Formula  Symmetry  System  Method  Remark  Result
cubic NiAl (nickel monoaluminide)  Pm-3m  V_Al–O complex, O coordinated by 4 Al and 1 Ni, one Ni displaced from its lattice site onto the Al sublattice  r²SCAN  rough, from a coarse k-mesh  relaxation volume -2.6 Å3
4H-silicon carbide  P63mc  Hg substituting for Si, ground-state structure at each charge state q  HSE06  not checked against measurements  defect relaxation volume for q = 0 10.8 Å3; biaxial strain coefficient of the formation energy, (001) plane, tensile strain positive, charge state q = 0 -208 meV/%; ∂E_form/∂ε for [100] uniaxial loading with free lateral relaxation, tensile strain positive, charge 0 -82 meV/%
Al (aluminum)  -  substitutional Ag atom  RPBE  the same calculation in PBEsol missed its lab check  relaxation volume 1.6 Å3; rate of change of formation energy with (111) in-plane biaxial tensile strain -8 meV/%; formation energy change per unit tensile strain under [100] uniaxial stress -2 meV/%
monoclinic HfO2  P21/c  C on O's site next to interstitial Cu, in its lowest form at each charge  r²SCAN  not checked against measurements  ΔV_rel (q = -1, E_F = E_V) 14.0 Å3; Ω_rel for q = -1 with E_F at the conduction-band minimum 13.1 Å3; rate of change of the formation energy with equibiaxial tensile strain in (001), charge -1, Fermi level at the top of the valence band -202 meV/%; strain coefficient of the formation energy for uniaxial stress along [100], tension positive, charge state q = -1, E_F = VBM -130 meV/%
monoclinic InGaZnO4 (IGZO)  P2/m  interstitial Ca atom, cation-ordered cell, lowest-energy image of the migration path  PBEsol  a rival form or path lies close; not checked against measurements  ΔV_rel (q = +2, E_F = E_V) 28.0 Å3; Ω_rel for q = +2 with E_F at the conduction-band minimum 34.7 Å3
MgO  Fm-3m  Mn on Mg's site, in its lowest form at each charge  r²SCAN  not checked against measurements  defect relaxation volume for q = 0 3.6 Å3
Au  Fm-3m  Ga on Au's site  r²SCAN  -  relaxation volume in a 216-site supercell -1.9 Å3; nearest defect atom–Au distance 2.89 Å; Bader net charge of the gallium atom forming the defect 0.74 e
C  Fd-3m  interstitial Co, in the lowest form on its migration path  r²SCAN  a rival form or path lies close; this method missed its lab check  defect relaxation volume for q = 0 16.3 Å3